Simulation summary

| Crystal | Symmetry | Theory | Remark | Formation enthalpy [eV/atom] |
|---|---|---|---|---|
| BaCuCrAs2 | I-4m2 | WC | doubtful: it includes the strain energy of another functional's geometry | -0.6 |
| Ag2CuSnSe4 | I-42m | LDA | doubtful: it includes the strain energy of another functional's geometry | -0.1 |
| tetragonal Sc2O | I41/amd | r2SCAN+D3(BJ)-ATM | - | -2.2 |
| monoclinic CdHg3Mg4S2Se6 | Cm | GGA-PBEsol | - | -0.8 |